Computed values

DD-r2SCAN gives C_N–Zn_Al in wurtzite AlN (ground-state configuration in each charge state) (remark: not checked against measurements) a min eig(Pij), elastic dipole tensor, q = -1, EF − E_VBM = 0 (positive for expansion) of 0.5 eV, an intermediate principal value of the elastic dipole tensor (positive = expansive) for charge state -1, Fermi level at the VBM of 16.4 eV and a highest elastic dipole principal value for the defect with charge -1, Fermi level at the top of the valence band (expansion positive) of 16.4 eV. r²SCAN gives hydrogen interstitial (H_i) in a-In-Al-Zn-O with In:Al:Zn = 3:1:2 (averaged over sites, Fermi level at EC, chemical potential from ½H₂) (remark: a learned potential made the glass; not checked against measurements) a defect formation energy E^f[X^q] for q = +1 of -0.87 eV and an energy of formation at charge -1, taking only the hydride form for charge -1 of 1.23 eV. r²SCAN predicts that RhAl (CsCl prototype), Σ5 (310)[001] symmetric tilt GB, Zn on Al site (most energetically favourable site, 1 impurity atom per 0.84 nm²) has a nearest Al neighbour distance from the Zn solute of 2.50 angstrom, a nearest Rh neighbour distance from the Zn solute of 2.56 angstrom and a Zn solute Voronoi volume of 14.4 Å^3. DFT-LDA predicts that a bilayer of GaSe-type Ga2SSe (Se-Ga-Ga-S from the bottom) on PtSe2 sliding from AbC AccA to AbC BaaB stacking (atomic planes listed from the bottom, A/B/C for anions, layers strained to share one in-plane unit cell) (remark: not checked against measurements) has a peak interlayer shear stress (out of AbC BaaB stacking) of 431 MPa. CCSD(T)//ωB97X-D3(BJ) gives the gas-phase dissociative ionization e⁻ + As(NHMe)3 → As(NHMe)2⁺ + NHMe + 2 e⁻ (remark: not checked against measurements) a minimum energy thermochemically required for the reaction at 0 K of 8.68 eV. ωB97M-V//ωB97X-D3(BJ) predicts that gaseous Hf(NMe2)2(OSiH3) (name: bis(dimethylamido)(siloxo)hafnium) (remark: not checked against measurements) has an adiabatic electron affinity of 0.39 eV. r2SCAN ΔSCF gives a Hf atom (bonded to 6 O at 2.10 to 2.29 Å and 1 N at 2.20 Å; bonded to the added N; 2.9 Å into the monoclinic HfO2(010) from the electrode's outer plane) at N on O's site (1.4 Å outside the electrode's outer plane) in a stack of m-HfO₂(010) sandwiched by Mo(110) electrodes (remark: atoms' shifts narrowly missed their lab check; one small model of the interface; a final state screened by an electron from the metal, up to 1 eV under the poorly screened one; the oxide's binding energies are probably too high) a Hf 4f core-level shift relative to the free HfF₄ molecule (solid BE from EF, molecular BE from E_vac) of -8.81 eV. rev-vdW-DF2 predicts that the reaction Rh(acac)(CO)2(g) + 1/2 CH3OH(g) → Rh(s) + Hacac(g) + 1/2 HCHO(g) + 2 CO(g) (Hacac: acetylacetone (enol), acac: acetylacetonate) (remark: this method missed its lab check, putting depositions too far uphill) has a ΔE_elec of reaction of 1.65 eV, a ΔG at 200 °C with each gas at 1 bar of 0.08 eV, a ΔG at 300 °C with each gas at 1 bar of -0.21 eV and a ΔG at 400 °C with each gas at 1 bar of -0.49 eV. r²SCAN gives Al on Ga's site next to F on N's site in wurtzite GaN [P63mc] (charge 0) a Q_N (Bader, single atom at r = 2.0 Å from the defect centre) of -1.80 e, a Q_N (Bader, single atom at r = 2.2 Å from the defect centre) of -1.82 e, a Q_N (Bader, single atom at r = 2.4 Å from the defect centre) of -1.83 e, a Q_Ga (Bader, single atom at r = 2.8 Å from the defect centre) of 1.62 e, a q_Bader(Ga) for one atom 2.9 Å from the defect center (lower of 2 distinct values at this distance) of 1.23 e and a net Bader charge of one gallium atom located 2.9 Å from the center of the defect, for the higher-valued of 2 kinds of site there of 1.62 e. RPBE//rev-vdW-DF2 gives the reaction CH4* → CH3* + H* on Ru/Si-terminated CsCl-type RuSi(110) precovered with 8.2 CH3 per nm² (simulation cell of 0.97 nm² in the surface plane) (remark: the surface itself rearranges; the barrier may be too high, as the path starts above the reactants' lowest state; the layer rearranges into a higher form than its reference, and a lower one may exist) a reaction barrier measured from the adsorbed reactant of 2.69 eV. rev-vdW-DF2//r2SCAN+rVV10 gives the etch step (*NH)2(*O)Si(OH) + HF(g) + NH3(g) → (*NH)2(*O)SiF + H2O(g) + NH3(g) (HF replacing OH, with NH3 as the proton's relay) on amorphous Si₂N₂O with NH₂, OH and NH surface densities of 1.7, 3.4 and 3.4 nm⁻², respectively (Si site, starting coordination 2 O (1.62, 1.66 Å) + 2 N (1.70, 1.73 Å), rupture of the 1.62 Å bond, lateral cell area 1.18 nm²) (remark: not checked against measurements; a proton is already shared or passed in the adsorbed state; one patch of a glass that a learned potential made; one site of one small amorphous model; the surface is metastable, as it has a lower form) an energy of co-adsorption of both molecules prior to reaction (exothermic negative) of -1.79 eV. PBE0-D3(BJ) on r2SCAN+rVV10 geometries gives the reaction Sr-O + HF → Sr-F + H-O of one molecule with one Sr-O bond in amorphous SrTiO₃ network (one representative site: d(Sr–O) = 2.59 Å, attacked Sr neighbors 7 O, leaving O neighbors 1 Ti + 3 Sr, ∠Sr–O–X = 106°, 110°, 118° from this bond) (remark: a learned potential made the glass; the molecule falls apart with no barrier; the attacked bond doesn't fully break) a calculated Γ-point band gap of the product supercell of 5.38 eV. r2SCAN+rVV10//rev-vdW-DF2 predicts that the reaction SiH2I2* → SiHI2* + H* on Ni-terminated δ-Ni2Si(100) (axes b < a < c) precovered with 5.7 CO per nm² (1.05 nm² cell) (remark: the same calculation in rev-vdW-DF2 missed its lab check on clean surfaces' barriers; the layer rearranges into a higher form than its reference, and a lower one may exist; no saddle was found on the path) has a peak energy of the proposed pathway relative to the adsorbed products at infinite separation of 0.38 eV, a peak energy of the proposed reaction pathway with respect to the gaseous reactant of -1.92 eV and a shift in the gas-referenced energy maximum of the proposed path relative to the clean surface of 0.84 eV. ωB97M-V//ωB97X-D3(BJ) gives the gas-phase conversion of MoOCl₄ to MoOBrCl₃ via protonolysis by HBr with release of HCl (remark: this method missed its lab check on activation energies) an activation enthalpy at 298 K relative to the separated reactants on the singlet surface of 38.7 kJ mol⁻¹. r²SCAN gives a Ga atom (bonded to 6 O; 2.61 Å from the defect) at interstitial H (charge -1; as H on metal; nearest metals Ga at 1.6 Å, Ga at 2.3 Å, Ga at 2.6 Å, Ga at 3.0 Å and Ga at 3.2 Å) in amorphous Ga-Zn-O with Ga:Zn = 5:1 (remark: not checked against measurements; a learned potential made the glass; usually not the lowest form at this charge; without the cell's charged background, about 0.2 eV higher per unit of positive charge; with the core hole its sign may differ) a Ga 1s binding energy shift without final-state effects, relative to the Ga average in the defect-free film of -0.10 eV and a Ga 1s binding energy shift without final-state effects, relative to the same atom in the absence of the defect of 0.01 eV. PBEsol with a finer k-mesh on r2SCAN+rVV10 geometries predicts that a short-circuited V(110)/Hf₀.₅Zr₀.₅O₂(001)/V(110) capacitor with a polar Pca2_1 film (8 cation planes thick, ordered alloy, bcc V strained to fit the film, abrupt single-domain model, polarization counted from cubic fluorite, polarized from bottom to top, with one O moved from the film's outermost layer into the electrode at the top interface, one per 79 Å², neutral cell) (remark: the same calculation in r2SCAN+rVV10 missed its lab check) has a film-to-electrode O transfer energy ΔE of 0.26 eV. binary-encounter-Bethe (BEB) theory on G0W0 levels//ωB97X-D3(BJ) gives gaseous CHF2CF2CH2F (name: 1,1,2,2,3-pentafluoropropane) (remark: not checked against measurements) a total ionisation cross section σ_ion for 200 eV electrons of 10.5 Å², a total ionisation cross section σ_ion for 500 eV electrons of 6.88 Å² and a total ionisation cross section σ_ion for 1000 eV electrons of 4.37 Å². B3LYP-D4/C-PCM gives the intermediate in the aqueous cleavage of the Si-F bond of Si(OH)3-F by OH⁻ (6 further explicit waters, etchant at 1 mol/L, associative path; at this point: adduct) a Si–F(leaving group) distance of 1.730 angstrom. r2SCAN-D4//ωB97X-D3(BJ) gives the gas-phase ligand-exchange reaction HfH₃Cl + SiH₄ → HfH₄ + SiH₃Cl (remark: not checked against measurements) a ΔH of reaction at 298 K of 142.9 kJ mol⁻¹. HSE06 on r2SCAN geometries gives an O atom (bonded to 4 In; 3.54 Å from the defect) at an O vacancy with one H 3.4 Å away (charge -1; as H on metal; the missing O was bonded to 3 In and 1 Zn; the metals nearest to the vacant site are In at 1.7 Å, In at 2.0 Å, In at 2.4 Å, In at 2.5 Å and Zn at 3.7 Å) in amorphous In-Zn-O with In:Zn = 5:1 (remark: such values missed their lab check; a learned potential made the glass; the structure isn't a minimum in HSE06; it may ionize in a larger cell; metals trap two of the electrons, and in HSE06 such forms are almost never as stable as charge +1) a nuclear quadrupole coupling constant C_Q of ¹⁷O of 3.38 MHz. r²SCAN gives interstitial O near the polar-face SiO₂/4H-SiC interfaces, model 3 (0.3 Å into the 4H-SiC from interface 1, the Si face, (0001), of 4H-SiC against SiO2, bonded to 2 Si at charge 0, bonded to 2 Si at charge -2) (remark: one site in one model; a metastable level in HSE06; its depth differs with its charge; the same calculation in HSE06 missed its lab check) a thermodynamic charge-state transition energy (-1/-2) measured from the valence band top of 4H-SiC of 0.81 eV. rev-vdW-DF2 predicts that a 4-atom nickel cluster supported on β-Si₃N₄(101̄0) bearing 4.5 NH₂ and 4.5 NH per square nanometre (most favorable adsorption geometry found, cluster unreacted with the surface) (remark: the same calculation in r2SCAN+rVV10 missed its lab check; an atom lies within the surface; rests on an intact structure that is metastable against reacting with the surface) has an E_2 + E_2 − EN (adsorbed clusters, N the total number of atoms) of 2.20 eV. GGA-PBEsol gives indium arsenide (InAs) [F4̄3m] (strained along the (111) plane normal, no lateral cell relaxation) (remark: not checked against measurements) a theoretical strength in uniaxial strain, taken at the first true-stress peak of 9.87 GPa and an engineering strain corresponding to the ideal tensile strength of 16.1 %. r²SCAN predicts that a Ge dangling bond (backed by two O and one Ge) with added OH near the interface of GeO2 on Ge(001) (model 2) (1.2 angstroms inside the GeO₂ (amorphous) from interface 1) (remark: one site in one model; shallow levels aren't counted; a lower structure may be missing) has a stable charge q for EV ≤ EF ≤ EC of Ge of 0.00 e.